Calculated properties

Crystal  Case  Method  Remark  Result
gaseous SbFCl2  name: dichlorofluoroantimony  G0W0@ωB97X-D3(BJ)//ωB97X-D3(BJ)  not checked against measurements  BE of occupied level 8 (levels counted from the highest, degeneracies grouped) 15.5 eV; BE of occupied level 9 (levels counted from the highest, degeneracies grouped) 19.1 eV; BE of occupied level 10 (levels counted from the highest, degeneracies grouped) 25.1 eV; BE of occupied level 11 (levels counted from the highest, degeneracies grouped) 26.0 eV; BE of occupied level 12 (levels counted from the highest, degeneracies grouped) 36.1 eV
gaseous Sb(OH)(OiPr)2  name: hydroxodiisopropoxoantimony  G0W0@ωB97X-D3(BJ)//ωB97X-D3(BJ)  not checked against measurements  BE of occupied level 8 (levels counted from the highest, degeneracies grouped) 13.2 eV; BE of occupied level 9 (levels counted from the highest, degeneracies grouped) 13.7 eV; BE of occupied level 10 (levels counted from the highest, degeneracies grouped) 13.7 eV; BE of occupied level 11 (levels counted from the highest, degeneracies grouped) 14.0 eV; BE of occupied level 12 (levels counted from the highest, degeneracies grouped) 14.4 eV; BE of occupied level 13 (levels counted from the highest, degeneracies grouped) 14.9 eV
gaseous GeH3(vinyl)  name: vinylgermane  G0W0@ωB97X-D3(BJ)//ωB97X-D3(BJ)  not checked against measurements  BE of occupied level 8 (levels counted from the highest, degeneracies grouped) 24.4 eV
gaseous MgPhCl  name: chloro(phenyl)magnesium  G0W0@ωB97X-D3(BJ)//ωB97X-D3(BJ)  not checked against measurements  BE of occupied level 8 (levels counted from the highest, degeneracies grouped) 14.4 eV; BE of occupied level 9 (levels counted from the highest, degeneracies grouped) 14.8 eV; BE of occupied level 10 (levels counted from the highest, degeneracies grouped) 15.4 eV; BE of occupied level 11 (levels counted from the highest, degeneracies grouped) 17.1 eV; BE of occupied level 12 (levels counted from the highest, degeneracies grouped) 19.3 eV; BE of occupied level 13 (levels counted from the highest, degeneracies grouped) 23.3 eV
gaseous GaF3(NHMe2)  name: (dimethylamine)trifluorogallium  G0W0@ωB97X-D3(BJ)//ωB97X-D3(BJ)  not checked against measurements  BE of occupied level 8 (levels counted from the highest, degeneracies grouped) 16.4 eV; BE of occupied level 9 (levels counted from the highest, degeneracies grouped) 17.0 eV; BE of occupied level 10 (levels counted from the highest, degeneracies grouped) 18.0 eV; BE of occupied level 11 (levels counted from the highest, degeneracies grouped) 18.9 eV; BE of occupied level 12 (levels counted from the highest, degeneracies grouped) 22.9 eV; BE of occupied level 13 (levels counted from the highest, degeneracies grouped) 24.6 eV
gaseous ZnCl(Me-amd)  name: chloro(N,N'-dimethylacetamidinato)zinc  G0W0@ωB97X-D3(BJ)//ωB97X-D3(BJ)  not checked against measurements  BE of occupied level 8 (levels counted from the highest, degeneracies grouped) 13.9 eV; BE of occupied level 9 (levels counted from the highest, degeneracies grouped) 14.4 eV; BE of occupied level 10 (levels counted from the highest, degeneracies grouped) 14.7 eV; BE of occupied level 11 (levels counted from the highest, degeneracies grouped) 15.0 eV; BE of occupied level 12 (levels counted from the highest, degeneracies grouped) 15.9 eV; BE of occupied level 13 (levels counted from the highest, degeneracies grouped) 16.0 eV
gaseous InEt3  name: triethylindium  G0W0@ωB97X-D3(BJ)//ωB97X-D3(BJ)  not checked against measurements  BE of occupied level 8 (levels counted from the highest, degeneracies grouped) 19.6 eV; BE of occupied level 9 (levels counted from the highest, degeneracies grouped) 23.1 eV; BE of occupied level 10 (levels counted from the highest, degeneracies grouped) 23.5 eV; BE of occupied level 11 (levels counted from the highest, degeneracies grouped) 23.9 eV
gaseous InH2Cl  name: chlorodihydridoindium  G0W0@ωB97X-D3(BJ)//ωB97X-D3(BJ)  not checked against measurements  BE of occupied level 8 (levels counted from the highest, degeneracies grouped) 25.6 eV
gaseous SiClBr3  name: tribromochlorosilane  G0W0@ωB97X-D3(BJ)//ωB97X-D3(BJ)  not checked against measurements  BE of occupied level 8 (levels counted from the highest, degeneracies grouped) 24.7 eV; BE of occupied level 9 (levels counted from the highest, degeneracies grouped) 25.2 eV; BE of occupied level 10 (levels counted from the highest, degeneracies grouped) 26.5 eV
gaseous MgH(NiPr2)  name: (diisopropylamido)hydridomagnesium  G0W0@ωB97X-D3(BJ)//ωB97X-D3(BJ)  not checked against measurements  BE of occupied level 8 (levels counted from the highest, degeneracies grouped) 13.9 eV; BE of occupied level 9 (levels counted from the highest, degeneracies grouped) 14.4 eV; BE of occupied level 10 (levels counted from the highest, degeneracies grouped) 14.8 eV; BE of occupied level 11 (levels counted from the highest, degeneracies grouped) 15.3 eV; BE of occupied level 12 (levels counted from the highest, degeneracies grouped) 15.6 eV; BE of occupied level 13 (levels counted from the highest, degeneracies grouped) 16.3 eV
gaseous SnH3(OSiMe3)  name: trihydrido(trimethylsiloxo)tin  G0W0@ωB97X-D3(BJ)//ωB97X-D3(BJ)  not checked against measurements  BE of occupied level 8 (levels counted from the highest, degeneracies grouped) 14.3 eV; BE of occupied level 9 (levels counted from the highest, degeneracies grouped) 14.6 eV; BE of occupied level 10 (levels counted from the highest, degeneracies grouped) 15.6 eV; BE of occupied level 11 (levels counted from the highest, degeneracies grouped) 17.6 eV; BE of occupied level 12 (levels counted from the highest, degeneracies grouped) 22.0 eV; BE of occupied level 13 (levels counted from the highest, degeneracies grouped) 22.8 eV